Calculated properties

r²SCAN+D3(BJ) predicts that a two-dimensional crystal of Sn$_3$Se$_2$S$_2$O$_2$ has an alloy formation energy referenced to the corresponding Sn$_3$Se$_4$S$_2$ and Sn$_3$S$_2$O$_4$ sheets of 29.02 meV atom⁻¹.